Computed values

| formula | space group | system | method | remark | result |
|---|---|---|---|---|---|
| bare (010)-oriented β-Ga2O3 surface | - | surface Ga atom (bonded to 3 O, and to Cl of the adsorbate; 0.1 Å below the adsorbate-free surface's top heavy atom; Ga-O 1.76 to 1.87 Å, Ga-adsorbate Cl 2.36 Å) beside reacted SiMe3Cl (split into C3H9Si (on O) and Cl (on Ga)), coverage = 0.73/nm2 | r²SCAN on r²SCAN+rVV10 geometries | the surface is metastable, as it has a lower form; other products may be lower | ground-state partial charge on Ga from Bader analysis 1.83 e; QTAIM charge of Ga in the presence of the core hole, including the hole's charge 2.19 e |
| rutile magnesium difluoride | P4_2/mnm | Au interstitial (Au_i) | DD-RSH-CAM | a lower state may be missing; spin-orbit coupling matters here, and is left out; less sure for a partly filled d or f shell; the host's gap may be too wide; the guest may have taken a host atom's site; this method missed its lab check | (2+/+) CTL above the VBM 6.00 eV; (2+/+) CTL below the CBM 8.21 eV; (+/-) CTL above the VBM 9.68 eV; (+/-) CTL below the CBM 4.54 eV |
| amorphous 1:3:6 indium-gallium-zinc oxide | - | Zn atom (bonded to 4 O; to 5 O without the defect; 3.22 Å from the defect) at interstitial H (charge -1; as a hydroxyl; nearest metals Zn at 2.6 Å, Zn at 2.6 Å, Zn at 2.6 Å, Ga at 2.7 Å and Zn at 2.7 Å) | r2SCAN | such values missed their lab check; a learned potential made the glass; metals trap two of the electrons, and in HSE06 such forms are almost never as stable as charge +1; includes a lasting rearrangement of the glass | QCC C_Q for Zn-67 21.9 MHz; EFG asymmetry parameter η 0.38 |
| wolfram | Im-3m | step running along [01-1] that results from misorientation towards (111) on the (211) surface, obtained from the unreconstructed stepped (855) surface with single-layer steps and 11.8 Å terraces | LDA on rescaled PBEsol geometries | the same calculation in r2SCAN+rVV10 missed its lab check; not converged with the slab's thickness or the k-mesh; depends on the convention for the terraces' area, here their perpendicular projection | formation energy per step-edge period 448 meV; E_step per unit length 100.8 meV/Å |
| h-boron nitride | - | N-site vacancy neighboring a C atom occupying a B lattice site (VN–CB), at the measured lattice, charge -1, spin 1/2, about C1 symmetry, nucleus: N with 3 B at 1.42 to 1.63 Å, part of the defect, 2.8 Å from the atom with the most spin | r²SCAN on HSE06 geometries | this charge is never the stable one | ¹⁴N nuclear quadrupole coupling constant -2.69 MHz; N↑ − N↓ in the atom's Voronoi cell 0.005 electrons |
| amorphous Ta2O5 surface with OH at an areal density of 4.7 nm⁻² | - | C atom (bonded to H, N and C; one of 2 alike) of intact adsorbed pyridine, coverage = 0.79/nm2 | r²SCAN ΔSCF on r²SCAN+rVV10 geometries | not checked against measurements; one small patch, and a learned potential made the glass; the surface is metastable, as it has a lower form | core-level C 1s binding-energy shift relative to C bonded to H, N and C in gaseous pyridine -0.91 eV; initial-state part of the C 1s shift (relative to C bonded to H, N and C in gaseous pyridine) 0.44 eV; final-state (screening) part of the C 1s shift (relative to C bonded to H, N and C in gaseous pyridine) -1.35 eV |
| gas-phase protolysis Rh(EtCp)(cod) + HCOOH → Rh(HCOO)(cod) + EtCpH | - | EtCpH: 1-ethylcyclopentadiene, cod: 1,5-cyclooctadiene | transition-state theory with Eckart tunneling on ωB97M-V//ωB97X-D3(BJ) | this method missed its lab check on rates; part of the path wasn't followed, so the barrier may be higher | log10 rate constant (cm3 molecule-1 s-1, 100 °C, high-P limit) -29.5; log10 rate constant (cm3 molecule-1 s-1, 200 °C, high-P limit) -26.6; log10 rate constant (cm3 molecule-1 s-1, 300 °C, high-P limit) -24.6; log10 rate constant (cm3 molecule-1 s-1, 400 °C, high-P limit) -23.1 |
| Si-site P at the (111) twin boundary in NiSi (MnP structure type) | - | solute concentration at the boundary of 1 atom/1.14 nm² | RPBE | not checked against measurements | E_seg at the most stable segregation site, relative to a substitutional site in bulk NiSi (negative if bound) -0.35 eV |
| the reaction Al(CH3CH(CH2)CH3)2(CH2CHCH2)* → Al(CH3CH(CH2)CH3)(CH2CHCH2)* + CH3CH(CH2)CH3* on Al-terminated NiAl(100) | - | - | harmonic transition-state theory on RPBE//rev-vdW-DF2 | - | log10 of the rate constant of the forward reaction in s⁻¹ at 200 °C 8.2; log10 of the rate constant of the forward reaction in s⁻¹ at 300 °C 8.9; log10 of the rate constant of the forward reaction in s⁻¹ at 400 °C 9.4; log10 kb (s⁻¹ per site, unit coverages) at 300 °C 0.3; log10 of the probability of reaction per surface impingement from the gas at 300 °C -0.6 |
| zinc blende indium monophosphide | - | Si atom occupying an In lattice site neighboring a C atom occupying a P lattice site (SiIn–CP), charge 0, C3v symmetry, local vibrational mode: the 5th highest of 6 found about its light atoms, in a phonon gap | r2SCAN | further local modes may be missing | KE(defect Si)/KE(mode) 0.27; largest single-atom fractional contribution to the mode kinetic energy among the 3 P neighbors 2.37 Å away from the Si of the defect 0.17; fraction of the mode's kinetic energy on a P atom 2.37 Å from the defect's Si atom (2nd largest fraction among 3 such atoms) 0.14; 3rd highest kinetic energy distribution (KED) fraction among the 3 phosphorus atoms 2.37 Å from the defect's silicon 0.14; KE(defect C)/KE(mode) 0.06; highest single-atom kinetic energy fraction of the mode among 3 In neighbors at 2.31 Å from the defect C atom 0.04 |
| thermal atomic layer deposition of Mo5Si3 from MoBr4, followed by Si2Cl6 and then H2, on the Si-terminated Mo5Si3(110) surface | - | doses: 10 Pa for 2 s then 100 Pa for 10 s then 100 Pa for 10 s, with 5 s purges | a mean-field microkinetic model on rev-vdW-DF2 (worse than guessing on published processes) | this model missed its lab check; growth from the precursor alone may be false; some by-products' volatility is assumed; no growth of Mo5Si3, with solid MoBr2 favoured; that may be false, as this functional puts deposition too far uphill | net Mo gain per ALD cycle at a substrate temperature of 100 °C 0.00 atoms/nm²; net Si gain per ALD cycle at a substrate temperature of 100 °C 0.00 atoms/nm² |
| Ta in place of Hf at the 180° domain wall on (100) in polar orthorhombic (Pca21) HfO2 | - | with the tetragonal pattern reversed and the polar layers in register, charge +1, defect at (0, 0, 0) of the non-polar parent's cell, one defect per 51 Å² of wall | HSE06 on r²SCAN+rVV10 geometries | not checked against measurements; uncorrected for its images' field, which can attract the wall | binding energy of the defect to the domain wall, positive for attraction 0.079 eV; magnitude of the defect energy difference between the two domains 0.003 eV |
| H transfer from adsorbed HCOOH to the surface, leaving adsorbed COOH, on Ir(111) already bearing 1.9 MeCp ligands per square nanometer | - | surface cell area 1.61 nm² | harmonic transition-state theory on r²SCAN+rVV10//rev-vdW-DF2 | the same calculation in rev-vdW-DF2 missed its lab check on clean surfaces' barriers; any barrier to entering the layer is left out | log10 of the unblocked reaction probability per gas-surface encounter at 300 °C (no blocking by the layer) -0.5 |
| Ti-O bond breaking by acid hydrolysis (H3O⁺, aqueous) in the Ti(OH)2F-OTi(OH)3 cluster model of TiO2 | - | extra explicit H2O: 3, etchant: 1 mol/L, reaction type: hydrolysis | PBE0-D3(BJ)/SMD//B3LYP-D4 | this method missed its lab check; includes the metal's uptake of water; the metal may hold too few waters; forms with a further bridge, which can be much lower, were left out | ΔGRC relative to isolated reactants (T = 25 °C) -6.3 kJ/mol; free energy change from the separate reactants to the Ti-O bond-breaking transition state at 25 °C 39.7 kJ/mol; relative Gibbs energy of the post-reaction complex (25 °C, separated reactants as zero) 24.3 kJ/mol |
| Si(100)-(2×1), with one Cl on each dimer atom | - | etch step Cl2(g) → Cl (on a further Si) + Cl (on a further Si and its neighbour Si), with the surface's Si-Si parted (the first reaction of Cl2 near the C-Si dimer bond of (*Si)2(*SiCl)CCl; C in place of the reacting Si atom), 1.18 nm² cell | RPBE//r²SCAN+rVV10 | r2SCAN+rVV10 missed its lab check on barriers; a higher saddle may lie on the way; a lower path may exist; another bond may react more easily | E(TS) − E(adsorbed reactants) 1.47 eV; barrier height relative to the separated reactants 1.56 eV; backward activation energy Ea,b 1.56 eV; overall activation energy (maximum energy increase from any state to any subsequent state) 1.56 eV |
| a Ga dangling bond (backed by three N) with Si in place of the Ga near the interface of Si3N4 on the polar faces of Al0.25Ga0.75N | - | 0.6 Å into the Al0.25Ga0.75N from interface 1, the metal face, (0001), of Al0.25Ga0.75N against Si3N4 | HSE06 | one site in one model; this method missed its lab check | A_iso(29Si) of the atom with the highest spin population, q = +1 -690.9 MHz |
| bilayer of GaSe-type GaInS2 (S-Ga-In-S from the bottom) on PtSe2 sliding from AbC AccA to AbC BaaB stacking | - | stacking notation starts at the bottom, capitals mark anions, common in-plane lattice imposed on the layers | rev-vdW-DF2 | not checked against measurements | lattice parameter 3.723 Å; change in the electrostatic potential step (top vacuum minus bottom vacuum) -97.4 mV; switchable vertical polarization in 2D (half the absolute difference in areal dipole density between the two states) 0.431 pC/m |
| •Ga≡As3 defect near the Al2O3/In0.5Ga0.5As(110) interface | - | 1.2 Å into the In0.5Ga0.5As from interface 1, the upper (110) face of In0.5Ga0.5As against Al2O3, total charge +1, reaction: Ga-H + H on an anion → bare Ga + H2 | r2SCAN | one path at one site in one model; an end point may not be fully relaxed; the products have a lower arrangement; not checked against measurements | final-state energy relative to the isolated neutral dangling bond, gas-phase H2 and a hole at the In0.5Ga0.5As VBM -0.37 eV |
| gas-phase ligand exchange Rh(Me-amd)(CO)2 + SiH3N(CH3)2 → Rh(N(CH3)2)(CO)2 + SiH3N(C(CH3)(NCH3))(CH3) | - | Me-amd: N,N'-dimethylacetamidinate | PW6B95-D3(BJ)//ωB97X-D3(BJ) | not checked against measurements | 298 K reaction enthalpy 106.4 kJ/mol |
| W-segregated Rh(111)/Ti(0001) coincidence interface | - | A = 1.00 nm² per solute, coincidence lattice of 16:13 surface meshes, azimuthal rotation 13.9°, Ti strained by 1.6% and 1.6% | RPBE | the same calculation in r2SCAN missed its lab check; an idealized interface, with no sites tried inside the Ti; the conductor would break within itself first | Rice-Wang change in work of separation per solute atom, solute on the Ti fracture surface (negative if embrittling) 3.13 eV |
| a-GaZnO (Ga:Zn = 2:1) | - | Zn atom (bonded to 4 O at 1.90 to 1.97 Å), pristine, quenched model 8 | HSE06 on r²SCAN geometries | such values missed their lab check; a learned potential made the glass | QCC C_Q for Zn-67 19.3 MHz |
| amorphous Ga-Zn oxide (Ga:Zn = 1:1) | - | Zn atom (bonded to 4 O; 3.72 Å from the defect) at an O vacancy holding one H (charge +1; as H on metal; the missing O was bonded to 1 Ga and 3 Zn; nearest metals Ga at 1.9 Å, Zn at 2.1 Å, Zn at 2.7 Å, Ga at 2.8 Å and Zn at 3.1 Å) | HSE06 on r²SCAN geometries | such values missed their lab check; a learned potential made the glass | QCC C_Q for Zn-67 -15.9 MHz |
| cubic gallium monophosphide | - | P-site vacancy neighboring a Mg atom occupying a Ga lattice site (VP–MgGa), charge -1, spin 1/2, about Cs symmetry, nucleus: P with 4 Ga at 2.35 to 2.38 Å, 5.85 Å from the atom with the most spin, mean of 2 alike | r²SCAN on HSE06 geometries | - | N↑ − N↓ in the atom's Voronoi cell 0.036 electrons |
| a-InZnO (In:Zn = 1:5) | - | O atom (bonded to 1 In and 2 Zn at 1.90 to 2.15 Å), pristine, quenched model 6 | HSE06 on r²SCAN geometries | such values missed their lab check; a learned potential made the glass | ¹⁷O quadrupole coupling C_Q (eQV_zz/h) 4.63 MHz |